First-principles data

Q: What does r²SCAN give for polar orthorhombic (Pca21) ZrO2 with Mg on 3.12% of the cation sites and compensating vacancies on 1.56% of the O sites (clamped to the polar phase's (111) plane at +1% biaxial strain, in its own lowest orientation, one quasi-random Zr31MgO63 cell) (remark: not checked against measurements)?
A: The calculated band gap (counting any defect levels) is 4.06 eV.

Task: estimate the HSE06 on r2SCAN+rVV10 geometries result for t-phase HfO2 (space group P42/nmc) with 6.25 cation% Al and 6.25 cation% Ta (unstressed, disorder represented by a single Hf28Al2Ta2O64 quasirandom cell) (remark: not checked against measurements; the tetragonal cell is distorted, and is tetragonal only on average).
Answer: calculated band gap (counting any defect levels) 5.44 eV

Task: estimate the HSE06 on r2SCAN+rVV10 geometries result for Dy:HfO2 in the antipolar Pbca phase, 18.8 cation% Dy, with compensating V_O on 4.69% of O sites (unstressed, disorder represented by a single Hf26Dy6O61 quasirandom cell) (remark: not checked against measurements; a more distorted form of the stress-free antipolar phase is lower; 4f levels left out).
Answer: calculated band gap (counting any defect levels) 5.57 eV

Task: estimate the HSE06 on r2SCAN+rVV10 geometries result for HfO2:Si (Pca2₁, Si on 6.25% of cation sites) (film orientation (001), biaxial strain 0%, one Hf30Si2O64 SQS, switching path: uniform, via tetragonal) (remark: the tetragonal structure is distorted).
Answer: calculated band gap (at the transition state) 6.05 eV

Task: estimate the HSE06 on r2SCAN+rVV10 geometries result for TiO2 in the rutile structure with Al on 2 of the Ti sites and 1 O site left vacant in 16 formula units (most stable configuration found, (100)-oriented film, +2% in-plane biaxial strain, P1 symmetry) (remark: not checked against measurements; the rutile cell can't hold a distortion that may lower it).
Answer: calculated band gap 3.60 eV

Task: estimate the HSE06 on r2SCAN+rVV10 geometries result for rutile TiO2–HfO2 with (110) superlattice ordering (sublayers of 2 and 2 cation planes, respectively, stress-free P-1 structure) (remark: not checked against measurements).
Answer: calculated band gap 3.93 eV

Q: What does HSE give for monoclinic (P21/c) ZrO2 with Ce on 9.38% of the cation sites (stress-free, one quasi-random Zr29Ce3O64 cell) (remark: not checked against measurements)?
A: The calculated band gap (counting any defect levels) is 4.20 eV.

Task: estimate the DFT-LDA result for layered hexagonal (held flat) ZnO with Mg on 66.7% of the cation sites (clamped to the wurtzite phase's (0001) plane at +1% biaxial strain, one quasi-random Mg32Zn16O48 cell) (remark: the same calculation in HSE06 missed its lab check).
Answer: calculated band gap (counting any defect levels) 2.51 eV

Task: estimate the HSE06 on r2SCAN+rVV10 geometries result for polar orthorhombic (Pca21) Hf0.5Zr0.5O2 with Mg on 3.12% of the cation sites and compensating vacancies on 1.56% of the O sites ((001) film at -2% biaxial strain, one quasi-random Zr16Hf15MgO63 cell, uniform polarization reversal with the polar and spacer layers swapping roles).
Answer: calculated band gap (at the transition state) 5.49 eV

Task: estimate the GGA-PBEsol result for NaCl-type AlN with 25% Mg and 12.5% Ta substitution on the cation sublattice (unstressed, disorder represented by a single Al30Mg12Ta6N48 quasirandom cell) (remark: the same calculation in HSE06 missed its lab check).
Answer: calculated band gap (counting any defect levels) 1.23 eV

Task: estimate the GGA-PBEsol result for Al-doped monoclinic Hf0.5Zr0.5O2 (P21/c) with Al on 6.25% of cation sites and charge-compensating vacancies on 1.56% of O sites (epitaxial constraint: polar phase (001), biaxial strain +1%, orientation of lowest energy for this phase, 1 SQS, Hf15Zr15Al2O63) (remark: not checked against measurements).
Answer: calculated band gap (counting any defect levels) 3.74 eV

Q: What does HSE06 on r2SCAN+rVV10 geometries give for lanthanum-doped AlN, hexagonal BN-like polymorph with planarity enforced, 8.33% cation-site doping (pinned to the wurtzite polymorph's (0001) surface mesh, biaxial in-plane strain of -1%, cation disorder from a single Al44La4N48 SQS) (remark: this method missed its lab check)?
A: The calculated band gap (counting any defect levels) is 3.82 eV.

Q: What does DD-PBE0 on r2SCAN+rVV10 geometries give for a (111)-stacked superlattice of perovskite-structured SrTiO3 and CaTiO3 (1 and 1 cation planes in turn, stress-free, space group Pmn21) (remark: not checked against measurements)?
A: The calculated band gap is 3.72 eV.

Q: What does HSE06 on r2SCAN+rVV10 geometries give for HfO2:(La,Ta) in the polar Pca2₁ phase, on 3.12% and 3.12% of cation sites respectively (unstressed, disorder represented by a single Hf30LaTaO64 quasirandom cell) (remark: not checked against measurements)?
A: The calculated band gap (counting any defect levels) is 5.31 eV.

Task: estimate the HSE06 on r2SCAN+rVV10 geometries result for wurtzite Al0.83Sc0.17N with Lu on 2.08% of the cation sites (stress-free, one quasi-random Al39Sc8LuN48 cell, lowest unconstrained path found for polarization reversal in 48 formula units).
Answer: calculated band gap (at the transition state) 4.56 eV

Task: estimate the HSE06 on r2SCAN+rVV10 geometries result for sphalerite-type AlN with In occupying 16.7% of the cation sublattice (unstressed, disorder represented by a single Al40In8N48 quasirandom cell) (remark: this method missed its lab check).
Answer: calculated band gap (counting any defect levels) 3.95 eV

Task: estimate the DFT-LDA result for Hf0.5Zr0.5O2 (Pca2₁) ((011) film, -1% biaxial strain, one Hf16Zr16O64 SQS) (remark: not checked against measurements).
Answer: calculated band gap 4.06 eV

Task: estimate the GGA-PBEsol result for wurtzite GaN with Ca on 25% of the cation sites and Zr on 25% of the cation sites (stress-free, one quasi-random Ga24Ca12Zr12N48 cell) (remark: the same calculation in HSE06 missed its lab check).
Answer: calculated band gap (counting any defect levels) 1.41 eV

Task: estimate the DD-PBE0 on r2SCAN+rVV10 geometries result for TiO2 in the rutile structure with Al on 2 of the Ti sites and 1 O site left vacant in 16 formula units (most energetically favorable configuration examined, (110) film epitaxially constrained to the MoO2 lattice, symmetry C2) (remark: not checked against measurements; the rutile cell can't hold a distortion that may lower it; for one orientation of the dopants).
Answer: calculated band gap 3.52 eV

Q: What does HSE give for t-HfO2:Zn (P42/nmc) with 9.38% Zn on the cation sublattice and 4.69% charge-compensating V_O on the O sublattice (unstressed, disorder represented by a single Hf29Zn3O61 quasirandom cell) (remark: not checked against measurements; the tetragonal cell is distorted, and is tetragonal only on average)?
A: The calculated band gap (counting any defect levels) is 5.74 eV.

Task: estimate the GGA-PBEsol result for antipolar orthorhombic (Pbca) HfO2 co-doped with 6.25 cat.% Sc and 6.25 cat.% Ta (unstressed, disorder represented by a single Hf28Sc2Ta2O64 quasirandom cell) (remark: not checked against measurements).
Answer: calculated band gap (counting any defect levels) 3.73 eV

Task: estimate the HSE06 on r2SCAN+rVV10 geometries result for tetragonal (P42/nmc) HfO2 with La on 12.5% of the cation sites and W on 6.25% of the cation sites (stress-free, one quasi-random Hf26La4W2O64 cell) (remark: not checked against measurements; the tetragonal cell is distorted, and is tetragonal only on average).
Answer: calculated band gap (counting any defect levels) 4.44 eV

Task: estimate the HSE06 on r2SCAN+rVV10 geometries result for Ti-doped monoclinic HfO2 (P21/c) with 6.25% of cation sites substituted (epitaxial constraint: polar phase (111), biaxial strain +2%, orientation of lowest energy for this phase, 1 SQS, Hf30Ti2O64) (remark: not checked against measurements).
Answer: calculated band gap (counting any defect levels) 4.86 eV

Task: estimate the GGA-PBEsol result for monoclinic (P21/c) HfO2 with B on 6.25% of the cation sites and compensating vacancies on 1.56% of the O sites (stress-free, one quasi-random Hf30B2O63 cell) (remark: not checked against measurements).
Answer: calculated band gap (counting any defect levels) 4.04 eV